| crystal | symmetry | method | remark | ΔE_mix vs. Cm MgCd3SSe3 and Cm MgCd3TeSe3 [meV/atom] |
|---|---|---|---|---|
| Mg2Cd6TeSSe6 | P1 | AM05 | doubtful: it includes the strain energy of another functional's geometry | 0.164 |